Calculated properties

thermal ALD of NiAl on Al-terminated NiAl(100) from Ni(CH2CHCH2)Cp, then Al(CH3CH(CH2)CH3)3, doses: 10 Pa for 2 s then 100 Pa for 10 s, with 5 s purges by a mean-field microkinetic model on r2SCAN+rVV10//rev-vdW-DF2 (worse than guessing on published processes) (remark: this model missed its lab check; growth from the precursor alone may be false; the precursor already loosens a ligand as it lands; the model has no sink for the precursor's carbon, so any that stays limits growth; growth, off the film's composition, with solid C favoured; the co-reactant alone keeps depositing its own metal; not yet steady) → net number of Al atoms deposited per unit area per cycle at 400 °C 2.2 atoms/nm², net number of Ni atoms deposited per unit area per cycle at 400 °C 1.4 atoms/nm²